Simulation summary

r²SCAN predicts that ordered CdS0.375Se0.625 (space group R3m, no. 160) has an E_f of -0.8 eV per atom.
PBEsol predicts that Sn2Ga4PtPdCa2 (space group Amm2, no. 38) has an average volume per atom of 21 Å^3/atom.
vdW-DF2 predicts that AuLaOS (space group Cmme, no. 67) has an electron band mass of 1.19 m₀.
HISS predicts that AlLa2Si2 (space group Immm, no. 71) has a bulk modulus B of 78 GPa.
MACE-MPA-0 (machine-learned potential) gives CuCsC2 (space group P4/mmm, no. 123) a single-crystal elastic constant C11 of 33.58 GPa, a single-crystal elastic constant C12 of 22.14 GPa, a single-crystal elastic constant C13 of -2.10 GPa, a single-crystal elastic constant C33 of 250.2 GPa and a single-crystal elastic constant C44 of -1.07 GPa.
PBEsol predicts that zinc-blende CdS (space group F-43m) (remark: doubtful) has a low-frequency dielectric constant of 10. As measured, CdS (P63mc) has a static permittivity of 9.5 (298 K).
LDA gives ordered Mg0.5Zn0.5S0.75Te0.25 (space group P3m1, no. 156) an average volume per atom of 22 Å^3/atom.
PBEsol gives CoSn2 (space group Fm-3m) a density of states within about 0.2 eV of the Fermi energy of 0.573 states/eV per atom and a mean carrier speed at the Fermi energy of 5.695 10⁵ m/s.